First-principles data

We ran harmonic transition-state theory on optB88-vdW//rev-vdW-DF2 on the reaction AlH3(N(CH3)3)* → AlH3* + N(CH3)3* on Ru(0001) precovered with 3.1 Me-amd per nm² (1.59 nm² cell, Me-amd: N,N'-dimethylacetamidinate) (remark: the same calculation in rev-vdW-DF2 missed its lab check on clean surfaces' barriers; the barrier may be too high, as the path starts above the reactants' lowest state; may be too fast, as any rise to the separated fragments isn't counted) and found that its 200 °C forward rate constant, log10(k/s⁻¹) is 6.5, its 300 °C forward rate constant, log10(k/s⁻¹) is 7.7, its 400 °C forward rate constant, log10(k/s⁻¹) is 8.6 and its log10 of the reactive sticking coefficient at 300 °C, neglecting site blocking by the layer is 0.0.